DFT (PBE) gives AgNiF3 (space group Pm-3m) a computed direct gap Eg^dir of 0.69 eV.